Relaxed structures from a DFT study of Ge on Si's site at the threading edge (a-type) dislocation in SiC (P63mc)

They can include metastable forms and reference structures, such as a clean host or a free molecule. Learned potentials proposed many of the starting structures, and made any amorphous part.

The defect in the perfect supercell (C240GeSi239, charge -2), relaxed in r2SCAN:
480
Lattice="15.3883 -15.992 0 15.3883 15.992 0 0 0 10.0766" pbc="T T T"
Si 13.84 -13.313 -0.001
Si 16.937 -13.313 -0.001
Si 12.307 -10.655 0
Si 15.389 -10.659 -0.001
Si 18.47 -10.655 0
Si 7.694 -7.995 0
Si 10.771 -7.993 0
Si 13.85 -7.994 -0.001
Si 16.927 -7.994 -0.001
Si 20.006 -7.993 0
Si 6.156 -5.331 0
Si 9.233 -5.33 0
Si 12.311 -5.33 0
Si 15.389 -5.33 0
Si 18.466 -5.33 0
Si 21.544 -5.33 0
Si 24.621 -5.331 0
Si 4.618 -2.666 -0.001
Si 7.695 -2.665 0
Si 10.773 -2.665 0
Si 13.85 -2.665 0
Si 16.927 -2.665 0
Si 20.004 -2.665 0
Si 23.081 -2.665 -0.001
Si 26.159 -2.666 -0.001
Ge 0 0 0.007
Si 3.094 0.002 -0.001
Si 6.163 0 0
Si 9.236 0 0
Si 12.312 0 0
Si 15.389 0 0
Si 18.465 0 0
Si 21.541 0 0
Si 24.614 0 0
Si 27.683 0.002 -0.001
Si 4.62 2.668 0
Si 7.696 2.666 0
Si 10.773 2.665 0
Si 13.85 2.665 0
Si 16.927 2.665 0
Si 20.004 2.666 0
Si 23.081 2.666 0
Si 26.156 2.668 0
Si 6.157 5.332 0
Si 9.233 5.33 0
Si 12.311 5.33 0
Si 15.388 5.33 0
Si 18.466 5.33 0
Si 21.544 5.33 0
Si 24.62 5.332 0
Si 7.694 7.997 0
Si 10.771 7.994 0
Si 13.849 7.994 0
Si 16.928 7.994 0
Si 20.006 7.994 0
Si 12.307 10.655 0
Si 15.388 10.657 0
Si 18.469 10.655 0
Si 13.843 13.312 -0.001
Si 16.934 13.312 -0.001
C 13.851 -13.327 1.889
C 16.929 -13.327 1.889
C 12.312 -10.66 1.888
C 15.39 -10.661 1.888
C 18.469 -10.66 1.888
C 7.696 -7.997 1.888
C 10.773 -7.996 1.888
C 13.851 -7.996 1.888
C 16.929 -7.996 1.888
C 20.007 -7.996 1.888
C 6.158 -5.332 1.888
C 9.235 -5.331 1.888
C 12.313 -5.331 1.888
C 15.39 -5.331 1.888
C 18.468 -5.331 1.888
C 21.545 -5.331 1.888
C 24.623 -5.332 1.888
C 4.62 -2.667 1.888
C 7.697 -2.667 1.888
C 10.774 -2.666 1.888
C 13.851 -2.666 1.888
C 16.929 -2.666 1.888
C 20.006 -2.666 1.888
C 23.083 -2.667 1.888
C 26.161 -2.667 1.887
C 3.08 -0.001 1.889
C 6.16 -0.001 1.888
C 9.236 -0.001 1.888
C 12.313 -0.001 1.888
C 15.39 -0.001 1.888
C 18.467 -0.001 1.888
C 21.544 -0.001 1.888
C 24.621 -0.001 1.888
C 27.7 -0.001 1.889
C 4.619 2.665 1.888
C 7.697 2.664 1.888
C 10.774 2.664 1.888
C 13.851 2.664 1.888
C 16.929 2.664 1.888
C 20.006 2.664 1.888
C 23.084 2.664 1.888
C 26.161 2.665 1.888
C 6.158 5.33 1.888
C 9.235 5.329 1.888
C 12.313 5.329 1.888
C 15.39 5.329 1.888
C 18.468 5.329 1.888
C 21.546 5.329 1.888
C 24.623 5.33 1.888
C 7.696 7.995 1.888
C 10.773 7.994 1.888
C 13.851 7.994 1.888
C 16.929 7.994 1.888
C 20.007 7.994 1.888
C 12.311 10.658 1.888
C 15.39 10.659 1.888
C 18.469 10.658 1.888
C 13.851 13.325 1.889
C 16.93 13.325 1.889
C 0.002 -0.001 1.961
Si 15.39 -14.209 2.536
Si 13.85 -11.549 2.519
Si 16.93 -11.549 2.519
Si 9.235 -8.886 2.519
Si 12.312 -8.885 2.52
Si 15.39 -8.885 2.519
Si 18.468 -8.885 2.519
Si 21.545 -8.886 2.519
Si 7.696 -6.221 2.519
Si 10.774 -6.22 2.519
Si 13.851 -6.22 2.519
Si 16.929 -6.22 2.519
Si 20.006 -6.22 2.519
Si 23.084 -6.221 2.519
Si 6.158 -3.556 2.519
Si 9.235 -3.555 2.519
Si 12.313 -3.555 2.519
Si 15.39 -3.555 2.519
Si 18.467 -3.555 2.519
Si 21.545 -3.555 2.519
Si 24.622 -3.556 2.519
Si 1.547 -0.894 2.536
Si 4.62 -0.89 2.519
Si 7.697 -0.89 2.519
Si 10.774 -0.89 2.519
Si 13.851 -0.89 2.519
Si 16.928 -0.89 2.519
Si 20.006 -0.89 2.519
Si 23.082 -0.89 2.519
Si 26.159 -0.891 2.518
Si 29.233 -0.894 2.536
Si 3.08 1.776 2.52
Si 6.158 1.775 2.519
Si 9.235 1.775 2.519
Si 12.313 1.775 2.519
Si 15.39 1.775 2.519
Si 18.467 1.775 2.519
Si 21.545 1.775 2.519
Si 24.622 1.775 2.519
Si 27.7 1.776 2.52
Si 4.619 4.442 2.519
Si 7.696 4.441 2.519
Si 10.774 4.44 2.519
Si 13.851 4.44 2.519
Si 16.929 4.44 2.519
Si 20.006 4.44 2.519
Si 23.084 4.441 2.519
Si 26.161 4.442 2.519
Si 9.234 7.105 2.519
Si 12.312 7.105 2.519
Si 15.39 7.105 2.519
Si 18.468 7.105 2.519
Si 21.546 7.105 2.519
Si 10.772 9.77 2.519
Si 13.851 9.77 2.519
Si 16.929 9.77 2.519
Si 20.008 9.77 2.519
Si 12.31 12.434 2.519
Si 15.39 12.435 2.52
Si 18.469 12.434 2.519
C 15.389 -14.214 4.426
C 13.85 -11.551 4.413
C 16.929 -11.551 4.413
C 9.234 -8.888 4.414
C 12.311 -8.887 4.414
C 15.389 -8.887 4.413
C 18.467 -8.887 4.414
C 21.544 -8.888 4.414
C 7.696 -6.223 4.413
C 10.773 -6.223 4.413
C 13.85 -6.222 4.413
C 16.928 -6.222 4.413
C 20.005 -6.223 4.413
C 23.083 -6.224 4.413
C 6.158 -3.559 4.413
C 9.235 -3.558 4.414
C 12.312 -3.557 4.414
C 15.389 -3.557 4.414
C 18.467 -3.558 4.414
C 21.544 -3.558 4.414
C 24.621 -3.559 4.413
C 1.544 -0.895 4.426
C 4.62 -0.893 4.413
C 7.697 -0.893 4.414
C 10.774 -0.893 4.414
C 13.851 -0.893 4.414
C 16.928 -0.893 4.414
C 20.005 -0.893 4.414
C 23.082 -0.893 4.413
C 26.158 -0.894 4.412
C 29.234 -0.895 4.426
C 3.079 1.773 4.415
C 6.157 1.773 4.414
C 9.234 1.773 4.414
C 12.312 1.773 4.414
C 15.389 1.773 4.414
C 18.467 1.773 4.414
C 21.544 1.773 4.414
C 24.622 1.773 4.414
C 27.7 1.773 4.415
C 4.617 4.439 4.414
C 7.695 4.438 4.414
C 10.773 4.438 4.414
C 13.85 4.438 4.414
C 16.928 4.438 4.414
C 20.006 4.438 4.414
C 23.083 4.438 4.414
C 26.161 4.439 4.414
C 9.233 7.103 4.414
C 12.311 7.103 4.414
C 15.389 7.103 4.414
C 18.467 7.103 4.414
C 21.545 7.103 4.414
C 10.771 9.767 4.413
C 13.85 9.768 4.414
C 16.928 9.768 4.414
C 20.007 9.767 4.413
C 12.309 12.432 4.413
C 15.389 12.434 4.415
C 18.469 12.432 4.413
Si 13.849 -13.326 5.04
Si 16.93 -13.326 5.04
Si 12.311 -10.663 5.038
Si 15.389 -10.663 5.038
Si 18.468 -10.663 5.038
Si 7.696 -8 5.038
Si 10.773 -7.999 5.038
Si 13.851 -7.998 5.038
Si 16.928 -7.999 5.038
Si 20.006 -7.999 5.038
Si 6.157 -5.335 5.038
Si 9.234 -5.334 5.038
Si 12.312 -5.334 5.038
Si 15.389 -5.334 5.038
Si 18.467 -5.334 5.038
Si 21.544 -5.334 5.038
Si 24.621 -5.335 5.038
Si 4.619 -2.67 5.038
Si 7.696 -2.669 5.038
Si 10.774 -2.669 5.038
Si 13.851 -2.669 5.038
Si 16.928 -2.669 5.038
Si 20.005 -2.669 5.038
Si 23.083 -2.669 5.038
Si 26.16 -2.67 5.038
Si 0.001 -0.004 5.046
Si 3.084 -0.004 5.04
Si 6.158 -0.004 5.038
Si 9.235 -0.004 5.038
Si 12.312 -0.004 5.038
Si 15.389 -0.004 5.038
Si 18.466 -0.004 5.038
Si 21.544 -0.004 5.038
Si 24.62 -0.004 5.038
Si 27.695 -0.004 5.04
Si 4.618 2.662 5.039
Si 7.696 2.661 5.038
Si 10.773 2.661 5.038
Si 13.851 2.661 5.038
Si 16.928 2.661 5.038
Si 20.006 2.661 5.038
Si 23.083 2.661 5.039
Si 26.161 2.662 5.039
Si 6.157 5.327 5.039
Si 9.234 5.326 5.038
Si 12.312 5.326 5.038
Si 15.389 5.326 5.038
Si 18.467 5.326 5.038
Si 21.545 5.327 5.038
Si 24.622 5.327 5.039
Si 7.695 7.992 5.038
Si 10.772 7.991 5.038
Si 13.85 7.991 5.038
Si 16.929 7.991 5.038
Si 20.007 7.991 5.038
Si 12.31 10.656 5.038
Si 15.389 10.657 5.039
Si 18.468 10.656 5.038
Si 13.848 13.319 5.04
Si 16.931 13.319 5.04
C 13.849 -13.323 6.924
C 16.932 -13.323 6.924
C 12.311 -10.661 6.926
C 15.39 -10.662 6.926
C 18.469 -10.661 6.926
C 7.697 -7.998 6.926
C 10.774 -7.997 6.926
C 13.852 -7.997 6.926
C 16.93 -7.997 6.926
C 20.007 -7.997 6.926
C 6.158 -5.334 6.926
C 9.235 -5.333 6.926
C 12.313 -5.333 6.926
C 15.39 -5.332 6.926
C 18.468 -5.333 6.926
C 21.545 -5.333 6.926
C 24.622 -5.334 6.926
C 4.62 -2.669 6.926
C 7.697 -2.668 6.926
C 10.775 -2.668 6.926
C 13.852 -2.668 6.926
C 16.929 -2.668 6.926
C 20.006 -2.668 6.926
C 23.084 -2.668 6.926
C 26.161 -2.669 6.926
C 0.002 -0.003 6.939
C 3.086 -0.003 6.924
C 6.16 -0.003 6.926
C 9.236 -0.003 6.926
C 12.313 -0.003 6.926
C 15.39 -0.003 6.926
C 18.467 -0.003 6.926
C 21.544 -0.003 6.926
C 24.62 -0.003 6.926
C 27.695 -0.003 6.924
C 4.62 2.664 6.927
C 7.697 2.663 6.926
C 10.774 2.662 6.926
C 13.852 2.662 6.926
C 16.929 2.662 6.926
C 20.006 2.663 6.926
C 23.084 2.663 6.926
C 26.161 2.664 6.927
C 6.158 5.329 6.926
C 9.235 5.328 6.926
C 12.312 5.327 6.926
C 15.39 5.327 6.926
C 18.468 5.328 6.926
C 21.546 5.328 6.926
C 24.623 5.329 6.927
C 7.696 7.993 6.926
C 10.773 7.992 6.926
C 13.851 7.992 6.926
C 16.93 7.992 6.926
C 20.008 7.992 6.926
C 12.311 10.656 6.926
C 15.39 10.657 6.927
C 18.469 10.656 6.926
C 13.848 13.319 6.924
C 16.933 13.319 6.924
Si 1.551 0.893 7.549
Si 29.228 0.893 7.549
Si 15.39 14.201 7.549
Si 12.31 -12.436 7.558
Si 15.39 -12.439 7.556
Si 18.47 -12.436 7.557
Si 10.772 -9.773 7.557
Si 13.851 -9.773 7.557
Si 16.929 -9.773 7.557
Si 20.007 -9.773 7.557
Si 9.234 -7.109 7.557
Si 12.312 -7.109 7.557
Si 15.39 -7.109 7.557
Si 18.468 -7.109 7.557
Si 21.545 -7.109 7.557
Si 4.619 -4.445 7.557
Si 7.696 -4.444 7.557
Si 10.774 -4.444 7.557
Si 13.851 -4.444 7.557
Si 16.929 -4.444 7.557
Si 20.006 -4.444 7.557
Si 23.084 -4.444 7.557
Si 26.161 -4.445 7.557
Si 3.08 -1.779 7.556
Si 6.158 -1.779 7.557
Si 9.236 -1.779 7.557
Si 12.313 -1.779 7.557
Si 15.39 -1.779 7.557
Si 18.467 -1.779 7.557
Si 21.544 -1.779 7.557
Si 24.622 -1.779 7.557
Si 27.7 -1.78 7.556
Si 4.623 0.887 7.558
Si 7.698 0.887 7.557
Si 10.774 0.886 7.557
Si 13.851 0.886 7.557
Si 16.928 0.886 7.557
Si 20.005 0.886 7.557
Si 23.082 0.887 7.557
Si 26.157 0.887 7.557
Si 6.159 3.553 7.557
Si 9.235 3.552 7.557
Si 12.313 3.551 7.557
Si 15.39 3.551 7.557
Si 18.467 3.551 7.557
Si 21.545 3.552 7.557
Si 24.621 3.553 7.557
Si 7.696 6.218 7.557
Si 10.773 6.216 7.557
Si 13.851 6.216 7.557
Si 16.929 6.216 7.557
Si 20.007 6.216 7.557
Si 23.084 6.218 7.557
Si 9.234 8.882 7.557
Si 12.311 8.88 7.557
Si 15.39 8.88 7.557
Si 18.468 8.88 7.557
Si 21.546 8.882 7.557
Si 13.849 11.544 7.557
Si 16.93 11.544 7.557
C 1.594 0.921 9.432
C 29.182 0.922 9.432
C 15.388 14.151 9.432
C 12.303 -12.427 9.453
C 15.388 -12.437 9.452
C 18.473 -12.427 9.452
C 10.769 -9.768 9.452
C 13.849 -9.77 9.452
C 16.928 -9.77 9.452
C 20.008 -9.768 9.452
C 9.232 -7.106 9.452
C 12.31 -7.106 9.452
C 15.388 -7.106 9.452
C 18.466 -7.106 9.452
C 21.544 -7.106 9.452
C 4.617 -4.443 9.452
C 7.694 -4.441 9.452
C 10.772 -4.441 9.452
C 13.849 -4.441 9.452
C 16.927 -4.441 9.452
C 20.004 -4.441 9.452
C 23.082 -4.441 9.452
C 26.159 -4.443 9.452
C 3.077 -1.776 9.452
C 6.157 -1.776 9.452
C 9.234 -1.776 9.452
C 12.311 -1.776 9.452
C 15.388 -1.776 9.452
C 18.465 -1.776 9.452
C 21.543 -1.776 9.452
C 24.619 -1.776 9.452
C 27.698 -1.776 9.452
C 4.629 0.89 9.453
C 7.699 0.889 9.452
C 10.774 0.889 9.452
C 13.85 0.889 9.452
C 16.927 0.889 9.452
C 20.003 0.889 9.452
C 23.077 0.889 9.452
C 26.147 0.89 9.453
C 6.158 3.556 9.452
C 9.234 3.554 9.452
C 12.311 3.554 9.452
C 15.388 3.554 9.452
C 18.465 3.554 9.452
C 21.542 3.554 9.452
C 24.618 3.556 9.452
C 7.695 6.22 9.452
C 10.771 6.218 9.452
C 13.849 6.218 9.452
C 16.927 6.218 9.452
C 20.005 6.218 9.452
C 23.081 6.22 9.452
C 9.233 8.885 9.452
C 12.309 8.88 9.452
C 15.388 8.881 9.452
C 18.468 8.881 9.451
C 21.543 8.885 9.452
C 13.844 11.539 9.452
C 16.932 11.539 9.453
